crystal	space group	functional	Debye temperature from elastic constants [K]
AlAs$_2$Ga$_2$InN$_2$	Pm	PET-MAD-S 1.6 (machine-learned potential)	360.7